Calculated properties

Within HSE, AsHLaPSi [Pca2₁, No. 29] is found to have a calculated VBM–CBM gap of 1.02 eV.
Within r²SCAN, wurtzite lanthanum mononitride [P6₃mc, No. 186] is found to have a static dielectric constant κ of 17.4.
As₃Ge₃Li [C2/m, No. 12] was studied in r²SCAN+rVV10, where its mean atomic volume equals 25.2 Å3/atom.
Within r²SCAN+rVV10, Ga₂GeTe [Pmc2₁, No. 26] is found to have a magnetic moment of 0.00 μB/atom.
Within GGA-PBEsol, Al₃Re₄Ru [P4/mmm, No. 123] is found to have a mass density of 13.83 g/cm³ and a DOS(E_F) of 0.52 per eV per atom.
Within r²SCAN, the Cs₆O (112) surface [I4/mmm, No. 139] is found to have a surface energy per unit area of 0.06 J m-2.
the Ga₆La (101) surface [P4/mmm, No. 123] was studied in r²SCAN, where its surface energy per unit area equals 0.85 J m-2.
Within r²SCAN+rVV10, H₄I₅In₄N [Cmm2, No. 35] is found to have a B_0 of 16 GPa.
Cu₄MgSn [F4̄3m, No. 216] was studied in r²SCAN, from the Fermi surface, where its mean free-carrier plasma frequency ω_pl equals 4.27 eV.
Hg2TeS [I-42d] was studied in r²SCAN, where its mean atomic volume equals 30.6 Å3/atom.
the Re₂TaTi (210) surface [Fm3̄m, No. 225] was studied in r²SCAN, where its surface energy per unit area equals 3.62 J m-2.
CsLiSi₂Te₃ [R3c, No. 161] was studied in r²SCAN, of the electrons alone, at long wavelengths, where its birefringence equals 0.478 and its optical refractive index equals 2.511.
Within r²SCAN, Sr6YAl(BO3)6 [R-3] is found to have a B_0 of 93 GPa.
Within r²SCAN+DMFT at 600 K with no U on the anions, O₆Ta₂V [P4₂/mnm, No. 136] (double counting: following, bands: r2scan, kelvin: 600, wavelength: 633) is found to have a paramagnetic-phase gap from DMFT optics of 2.0 eV, a reflectivity at 633 nm (DMFT) of 18 %, an α_DMFT(λ = 633 nm) of 0.0 per μm, an optical absorption edge of the insulator at α = 5 μm⁻¹ from dynamical mean-field theory of 2.3 eV and an α_sol (200 nm insulator film, DMFT) of 24 %.
Within r²SCAN+rVV10, Bi₄Sn₇Te₁₃ [P1̄, No. 2] is found to have a B_0 of 34 GPa.
Within r²SCAN, BaBi₆O [P3̄m1, No. 164] is found to have a modulus of elasticity in shear of 9 GPa and an E-modulus of 25 GPa.